First-principles data

Si(111), with one CH3 on each top Si atom, recoil ejection of Si from the surface, kick along the outward normal to the Si atom, which has 4 Si-Si bonds to the surface and lies 3.09 Å below the highest atom, 1.15 nm² cell at 0 K, one trajectory after a recoil of 16.5 eV / r2SCAN molecular dynamics / kinetic energy of the Si along the normal (at 5.14 fs): 15.10 eV / kinetic energy of the Si along the normal (at 10.62 fs): 12.82 eV / kinetic energy of the Si along the normal (at 15.57 fs): 10.76 eV / kinetic energy of the Si along the normal (at 22.27 fs): 7.63 eV / kinetic energy of the Si along the normal (at 30.32 fs): 5.34 eV / kinetic energy of the Si along the normal (at 37.8 fs): 3.80 eV